Computed values

With r2SCAN+D3(BJ), we obtain for ZnAs (Pbca) (-2.4% uniaxial strain along [010]) a calculated smallest direct gap of 1.044 eV.
With r2SCAN+D3(BJ)-ATM, we obtain for orthorhombic NH$_{4}$At (Imm2) a calculated smallest direct gap of 3.466 eV.